Computed values

pentaniobium trisilicide [I4/mcm] by DFT-r2SCAN → ρph(300 K) along the best-conducting direction (r2SCAN, SOC-corrected where applicable) 24.04 micro-ohm cm
LaPd4In2 [I4/mmm] by DFT-r2SCAN → ρph(300 K) along the best-conducting direction (r2SCAN, SOC-corrected where applicable) 15.03 micro-ohm cm
CdIn5O8 [F-43m] by DFT-r2SCAN → ρph(300 K) along the best-conducting direction (r2SCAN, SOC-corrected where applicable) 47.47 micro-ohm cm
NbVB3 [Cmcm] by DFT-r2SCAN → ρph(300 K) along the best-conducting direction (r2SCAN, SOC-corrected where applicable) 13.36 micro-ohm cm
La4ON2 [I4/mmm], spin-orbit: if heavy by DFT-r2SCAN → ρph(300 K) along the best-conducting direction (r2SCAN, SOC-corrected where applicable) 35.14 micro-ohm cm, ρ_max/ρ_min over directions (r2SCAN, SOC-corrected where applicable) 1.39, r2SCAN Ziman electron-phonon resistivity at 77 K, SOC-corrected where applicable 5.18 micro-ohm cm, r2SCAN phonon-limited temperature coefficient of resistivity α at room temperature with any correction for spin-orbit coupling 0.379 % per K, Drude relaxation time at room temperature (r2SCAN, with any spin-orbit correction) 6.4 fs, plasma frequency (r2SCAN, with any SOC correction) 4.44 eV
Sc3Mg2Pd3 [P6_3/mcm] by DFT-r2SCAN → ρph(300 K) along the best-conducting direction (r2SCAN, SOC-corrected where applicable) 60.68 micro-ohm cm
TiMoAs2 [P2_1/m], spin-orbit: if heavy by DFT-r2SCAN → ρph(300 K) along the best-conducting direction (r2SCAN, SOC-corrected where applicable) 57.48 micro-ohm cm, ρ_max/ρ_min over directions (r2SCAN, SOC-corrected where applicable) 2.35, r2SCAN Ziman electron-phonon resistivity at 77 K, SOC-corrected where applicable 12.46 micro-ohm cm, r2SCAN phonon-limited temperature coefficient of resistivity α at room temperature with any correction for spin-orbit coupling 0.370 % per K, Drude relaxation time at room temperature (r2SCAN, with any spin-orbit correction) 15.2 fs, plasma energy ħω_p (r2SCAN) 1.94 eV
cubic zirconium trialuminide by DFT-r2SCAN → ρph(300 K) along the best-conducting direction (r2SCAN, SOC-corrected where applicable) 9.93 micro-ohm cm
LaRh2B2C [I4/mmm] by DFT-r2SCAN → ρph(300 K) along the best-conducting direction (r2SCAN, SOC-corrected where applicable) 13.62 micro-ohm cm
Zr6C5 [C2/m] by DFT-r2SCAN → ρph(300 K) along the best-conducting direction (r2SCAN, SOC-corrected where applicable) 17.58 micro-ohm cm
Sc2Nb3Si3 [Cmcm], spin-orbit: if heavy by DFT-r2SCAN → ρph(300 K) along the best-conducting direction (r2SCAN, SOC-corrected where applicable) 53.70 micro-ohm cm, ρ_max/ρ_min over directions (r2SCAN, SOC-corrected where applicable) 3.43, r2SCAN Ziman electron-phonon resistivity at 77 K, SOC-corrected where applicable 9.64 micro-ohm cm, r2SCAN phonon-limited temperature coefficient of resistivity α at room temperature with any correction for spin-orbit coupling 0.380 % per K, Drude scattering time τ at room temperature 12.0 fs, plasma energy ħω_p (r2SCAN) 2.32 eV
Li4RhH4 [I4/m] by DFT-r2SCAN → ρph(300 K) along the best-conducting direction (r2SCAN, SOC-corrected where applicable) 9.82 micro-ohm cm
ScCoNiSi3 [I4/mmm], spin-orbit: if heavy by DFT-r2SCAN → ρph(300 K) along the best-conducting direction (r2SCAN, SOC-corrected where applicable) 31.57 micro-ohm cm, ρ_max/ρ_min over directions (r2SCAN, SOC-corrected where applicable) 2.03, r2SCAN Ziman electron-phonon resistivity at 77 K, SOC-corrected where applicable 4.38 micro-ohm cm, r2SCAN phonon-limited temperature coefficient of resistivity α at room temperature with any correction for spin-orbit coupling 0.386 % per K, Drude relaxation time at room temperature (r2SCAN, with any spin-orbit correction) 9.5 fs, plasma frequency (r2SCAN, with any SOC correction) 3.68 eV
La8Ge5S [I-4] by DFT-r2SCAN → ρph(300 K) along the best-conducting direction (r2SCAN, SOC-corrected where applicable) 318.57 micro-ohm cm
Sc2AsSe [R-3m], spin-orbit: if heavy by DFT-r2SCAN → ρph(300 K) along the best-conducting direction (r2SCAN, SOC-corrected where applicable) 17.68 micro-ohm cm, ρ_max/ρ_min over directions (r2SCAN, SOC-corrected where applicable) 1.25, r2SCAN Ziman electron-phonon resistivity at 77 K, SOC-corrected where applicable 2.24 micro-ohm cm, temperature coefficient of the phonon-limited resistivity at room temperature 0.377 % per K, Drude relaxation time at room temperature (r2SCAN, with any spin-orbit correction) 12.4 fs, plasma frequency (r2SCAN, with any SOC correction) 4.57 eV
ScTiN2 [R-3m] by DFT-r2SCAN → ρph(300 K) along the best-conducting direction (r2SCAN, SOC-corrected where applicable) 14.61 micro-ohm cm